Calculated properties

According to RPBE//rev-vdW-DF2, the reaction Rh(CH₂CHCH₂)₂* + H* → Rh(CH₂CHCH₂)* + CH₃CHCH₂* on the Al/Rh-terminated RhAl(110) surface has an E_act vs. separately adsorbed reactants of 0.57 eV. According to HISS, missing O atom near the interface of a SiO₂ film on Si(110) (distance to interface 1 = 0.2 Å, in a-SiO₂, Si coordination number 2) (remark: one site in one model; one charge is only metastable; not converged with the cell's size; the same calculation in HSE06 missed its lab check) has an E_t − E_v (+2/+1), Si of -0.04 eV and an E_t − E_v (+2/0), Si of -0.74 eV. According to r2SCAN on HSE06 geometries, a boron atom occupying a silicon lattice site in tetragonal HfSiO₄ (I4₁/amd) (charge 0, spin 1/2, about Cs symmetry, nucleus: Hf with 8 O at 2.08 to 2.37 Å, 2.37 Å from the atom with the most spin) has an atomic spin population (Voronoi partitioning) of -0.009 electrons. According to RPBE-D3//r2SCAN+rVV10, HCl on aminated monoclinic HfO₂(001) bearing 3.8 nm⁻² bridging NH₂ and 3.8 nm⁻² bridging OH (0.95 intact molecules per nm²) (remark: not checked against measurements; the surface is metastable, as it has a lower form; at best metastable, as a reacted form is lower in r2SCAN+rVV10) has a ΔE_ads (negative means binding) of -0.37 eV. At the a collision-limit estimate on ωB97M(2)//PBE0-D3(BJ) level, the gas-phase reaction [Cu(NEtMe)]2 → 2 Cu(NEtMe) (remark: not checked against measurements) shows a log10(k∞,max/s⁻¹) at 200 °C of -9.9, a log10(k∞,max/s⁻¹) at 300 °C of -4.6 and a log10(k∞,max/s⁻¹) at 400 °C of -0.9. According to r2SCAN+rVV10, bis(cyclopentadienyl)dihydridomolybdenum adsorbed on a full inhibitor layer of aniline (bound by aniline → C6H6N* + ½ H2; 4.5 per nm²) on clean TiN(100) surface (supercell area of 1.78 nm²) (remark: its electronic state is in doubt) has a nearest-neighbor distance from the molecule's Mo to inhibitor H of 3.26 Å, a precursor Mo height above the top non-hydrogen atom of the undisturbed layer of 3.7 Å and a Q_Bader(adsorbate) of 0.02 e. According to harmonic transition-state theory on RPBE//rev-vdW-DF2, HCl(ads) → Cl(ads) + H(ads) on Rh(111) at 6.0 nm⁻² I precoverage (A = 1.01 nm²) has a log10(k_rev/s⁻¹) at 300 °C, per site at unit coverages of 7.9. According to r2SCAN+rVV10, polar orthorhombic Hf₀.₅Zr₀.₅O₂ (space group 29) with cation-site Sb at 12.5% and compensating O vacancies on 3.12% of the O sublattice (zero stress, single Hf₁₄Zr₁₄Sb₄O₆₂ SQS, single domain, axis 1 ∥ long axis, axis 3 ∥ P (fluorite reference)) (remark: functionals disagree widely) has a piezoelectric tensor component e33 at fixed internal coordinates of 0.63 C m⁻² and a piezoelectric tensor component e33, internal-displacement contribution of -2.69 C m⁻². According to RPBE ΔSCF on r2SCAN+rVV10 geometries, a C atom (bonded to H, 2 C and Ru, and to 3 Ru of the surface) of intact adsorbed Ru(EtCp)2 on bare Ru(0001) (coverage 0.99 per nm²) (remark: not checked against measurements; at best metastable, as a reacted form is lower) has a C 1s XPS chemical shift vs. C bonded to H, 2 C and Ru in the free Ru(EtCp)2 molecule (non-hydrogen neighbours at 1.43, 1.43 and 2.18 Å), after addition of the work function of the adsorbate-free surface of 0.69 eV. According to ωB97M-V//ωB97X-D3(BJ), gaseous AlH2(NiPr2) (name: (diisopropylamido)dihydridoaluminium) has a proportion of N 2p character in the vertically ionised molecular orbital of 70 %, a proportion of C 2p character in the vertically ionised molecular orbital of 15 %, a proportion of Al 3p character in the vertically ionised molecular orbital of 8 % and an rms radius of the orbital vacated by ionization without geometry relaxation of 1.6 Å. At the RPBE//r2SCAN+rVV10 level, the etch step XeF2(g) → F (on 1 W) + XeF (on 3 W) (XeF2 breaking its Xe-F bond) on clean W(110) (cell area 1.13 nm²) (remark: not checked against measurements) shows a product energy with respect to the separated reactants of -2.58 eV. At the r2SCAN+rVV10 level, SiHMe3 adsorbed on a free monolayer of h-BN (0.74 intact molecules per nm²) shows a shortest adsorbate-surface H(ads)···B(surf) contact (non-bonded) of 2.77 Å. According to DFT-r2SCAN, an O atom (bonded to 1 In, 1 Ga and 2 Zn; 2.86 Å from the defect) at an O vacancy (charge 0; the missing O was bonded to 2 In, 1 Ga and 1 Zn; nearest metals Ga at 1.8 Å, In at 2.1 Å, In at 2.1 Å, Zn at 2.5 Å and Ga at 3.5 Å) in amorphous 5:1:3 indium-gallium-zinc oxide (remark: such values missed their lab check; a learned potential made the glass) has an oxygen-17 quadrupolar coupling C_Q of -3.27 MHz and a η_Q of 0.27. At the DFT-HSE06 level, interstitial O in a stack of amorphous Al2O3 between Mo(110) electrodes (3.8 Å from the electrode's outer plane at interface 1, in the amorphous Al2O3, 8.9×10¹³ per cm²) (remark: one site in one model; includes another atom's leaving its site) shows a defect-induced gain in Bader electrons of the electrode of -1.38, a nearest-neighbour distance of the O atom (O–Al) of 1.75 Å and an atoms-in-molecules (AIM) net charge on the oxygen atom of -1.73 e. At the transition-state theory on ωB97M-V//r2SCAN+rVV10 level, the reaction Mo(CO)6 → Mo(CO)5* + CO at a full inhibitor layer of HCOOH (bound by HCOOH + OH* → CHO2* + H2O; 4.1 per nm²) on amorphous SiO₂ with 4.1 OH/nm² (1.45 nm² supercell, gas pressure 10 Pa) (remark: not checked against measurements; an unconfirmed saddle; one patch of a glass that a learned potential made; the separated products may be too high; the slab has a lower form; with estimated vibrations) shows a lg(r_net / s⁻¹) per site, competing pathways excluded, T = 150 °C of -9.5, a lg(r_net / s⁻¹) per site, competing pathways excluded, T = 250 °C of -7.6 and a lg(r_net / s⁻¹) per site, competing pathways excluded, T = 350 °C of -6.3. According to rev-vdW-DF2, Cu_2 on single-layer MoS₂ (most stable cluster geometry obtained, surface reaction not included) (remark: the same calculation in r2SCAN+rVV10 missed its lab check) has an E_b = [n E_adatom/slab − E_cluster/slab − (n − 1) E_slab]/n of 0.37 eV, a detachment energy of one atom to an isolated adatom of 0.74 eV, an E/atom above the bulk metal of 1.83 eV and an E_bind per atom, free-atom reference (positive = stable) of 1.77 eV. According to r2SCAN+rVV10, the reaction MoF6 → MoF5* + F* (opening one of the surface's Si-N bonds) on OH/NH-covered β-Si₃N₄(0001), with 6.0 OH nm⁻² and 6.0 NH nm⁻² (supercell area of 1.50 nm²) (remark: not checked against measurements; other bonds change too; the slab has a lower form) has an energy of the adsorbed products relative to the separated reactants of 0.74 eV. At the ωB97M-V/SMD//B3LYP-D4 with no outer waters level, the aqueous [Pb(C₂H₆O₇P₂)(H₂O)₃] complex (roughly square pyramidal, singlet, ligand bound by 2 phosphoryl O, protonated at alcohol O and phosphoryl O ×2; ligand, in any protonation state: 1-hydroxyethane-1,1-diphosphonate) shows an IAO-derived charge on the lead atom of 1.32 e, an intrinsic atomic orbital charge on the 1-hydroxyethane-1,1-diphosphonate ligand of -1.44 e, an average intrinsic atomic orbital (IAO) charge per coordinated water molecule of 0.04 e and a charge of the most positive hydrogen atom in the intrinsic atomic orbital basis of 0.433 e. According to DFT-PBEsol, tetragonal YPd₂Si₂ (I4/mmm) (relaxed using the r2SCAN functional) has a ballistic conductance per unit area across the (001) plane of 0.825 ×10¹⁵ S/m², a ballistic conductance per unit area across the (100) plane of 0.569 ×10¹⁵ S/m², a ballistic conductance per unit area across the (110) plane of 0.551 ×10¹⁵ S/m², a ballistic conductance per unit area across the (101) plane of 0.631 ×10¹⁵ S/m² and a ballistic conductance per unit area across the (111) plane of 0.580 ×10¹⁵ S/m². At the r2SCAN+rVV10+SOC level, free-standing single layer of 1T-ZrS₂ with one Zr atom missing (remark: such values missed their lab check) shows a transition level ε(0/+2) measured from the VBM of 0.07 eV, a transition level ε(0/+2) measured down from the CBM of 1.43 eV, a vacuum-referenced (+2/0) charge transition level of -6.69 eV, a transition level ε(−2/0) measured from the VBM of 1.21 eV, a transition level ε(−2/0) measured down from the CBM of 0.29 eV and a vacuum-referenced (0/-2) charge transition level of -5.55 eV. At the DFT-r2SCAN level, Cl at the coincidence interface of Ir(111) with TiN(001) (substituting on the most compressed Ir site, one solute atom per 1.02 nm², matched at 16:11 surface cells, rotated by 4.3°, TiN strained by 3.6% and 0.3%) (remark: not checked against measurements; an idealized interface, with no sites tried inside the TiN) shows a segregation energy ΔE_seg from a bulk Ir substitutional site (negative if bound) of -0.77 eV. At the transition-state theory on r2SCAN on r2SCAN+rVV10 geometries level, one Ne atom in Si₂N₂O in the amorphous state (remark: not checked against measurements; a learned potential made the glass; uncertain by an order of magnitude or more; a real film may be far more permeable) shows a median log10 gas permeability over 5 cells (mol·m⁻¹·s⁻¹·Pa⁻¹, dilute limit, 25 °C) of -46.4, a median log10 gas permeability over 5 cells (mol·m⁻¹·s⁻¹·Pa⁻¹, dilute limit, 200 °C) of -34.5, a median log10 gas permeability over 5 cells (mol·m⁻¹·s⁻¹·Pa⁻¹, dilute limit, 400 °C) of -28.4 and a median log10 gas permeability over 5 cells (mol·m⁻¹·s⁻¹·Pa⁻¹, dilute limit, 900 °C) of -22.3. At the PBEsol on rescaled r2SCAN geometries level, a freestanding 0.84-nm-thick (001)-oriented thin film of orthorhombic NiSi (Pnma) (slab of 12 atomic planes cleaved to leave Si 0.59 Å above the underlying Ni plane on each face, conduction along [100] at 300 K) (remark: not checked against measurements; a slightly lower magnetic state may exist) shows a ballistic-limit G/W (chemical potential shift Δμ = -0.2 eV) of 4.43 G₀/nm, a ballistic-limit G/W (chemical potential shift Δμ = -0.1 eV) of 4.72 G₀/nm, a ballistic-limit G/W (chemical potential shift Δμ = +0.1 eV) of 6.21 G₀/nm and a ballistic-limit G/W (chemical potential shift Δμ = +0.2 eV) of 6.78 G₀/nm. According to PBEsol on r2SCAN+rVV10 geometries, a freestanding (100)-oriented film of θ-phase Al₂O₃ (C2/m, 6 cation layers thick) (indexed with a = 11.8 Å, b = 2.9 Å, c = 5.6 Å, (2×1) slab, each surface with 1 adsorbed H₂O per 33 Å²) (remark: not checked against measurements; sensitive to the arrangement of H) has a vacuum-level difference ΔE_vac between the two sides (absolute value) of 0.01 eV.